First-principles data

* RbNa2NiO2 (space group I4/mmm, #139): r²SCAN shifted to the HSE06 gap RI at 589 nm (polarization ⊥ c) 1.83, n (E ∥ c, λ = 589 nm) 1.87
* C4H18Ca2Cl4O8 (space group P21/c, #14): r²SCAN+rVV10 shifted to the HSE06 gap n (λ = 589 nm, E at 24° to c) 1.58, refractive index nb at 589 nm 1.61, refractive index at 589 nm for light polarized at 20° to a 1.62
* Cr(BF4)Cl (space group C2/m, #12): r²SCAN+U+rVV10 shifted to the HSE06 gap refractive index nb at 589 nm 1.46, n (λ = 589 nm, E at 6° to c) 1.54, principal refractive index at 589 nm (axis close to the bc-plane normal) 1.55
* Au2Am(SO4)4 (space group C2/m): r²SCAN shifted to the HSE06 gap refractive index at 589 nm for light polarized at 40° to a 2.36, n (λ = 589 nm, E at 21° to c) 1.80, refractive index nb at 589 nm 2.76
* Na2SrIrO4 (space group I-4m2, #119): r²SCAN shifted to the HSE06 gap RI at 589 nm (polarization ⊥ c) 2.36, n (E ∥ c, λ = 589 nm) 1.83
* BaPdO2 (space group Cmcm, #63): r²SCAN shifted to the HSE06 gap refractive index along the a axis at 589 nm 1.97, refractive index nb at 589 nm 2.20, n (E ∥ c, λ = 589 nm) 2.20
* NdBi3O4Br4 (space group Amm2, #38): r²SCAN+rVV10 shifted to the HSE06 gap refractive index along the a axis at 589 nm 2.49, refractive index nb at 589 nm 2.49, n (E ∥ c, λ = 589 nm) 2.31
* Na3Er2TmO6 (space group C2/m, #12): r²SCAN shifted to the HSE06 gap index of refraction at 589 nm for light polarized perpendicular to the ab-plane 1.76, refractive index nb at 589 nm 1.86, refractive index along the a axis at 589 nm 1.86
* TlSrSBr (space group R3m, #160): r²SCAN+rVV10 shifted to the HSE06 gap RI at 589 nm (polarization ⊥ c) 2.26, n (E ∥ c, λ = 589 nm) 2.27
* Rb2PuCl6 (space group P63mc, #186): r²SCAN+rVV10 shifted to the HSE06 gap RI at 589 nm (polarization ⊥ c) 1.81, n (E ∥ c, λ = 589 nm) 1.77
* SmCrS3 (space group Pnma, #62): r²SCAN shifted to the HSE06 gap refractive index along the a axis at 589 nm 3.77, refractive index nb at 589 nm 4.00, n (E ∥ c, λ = 589 nm) 3.51
* Rb2KPdO2 (space group Pnnm, #58): r²SCAN+rVV10 shifted to the HSE06 gap refractive index along the a axis at 589 nm 1.78, refractive index nb at 589 nm 1.99, n (E ∥ c, λ = 589 nm) 1.82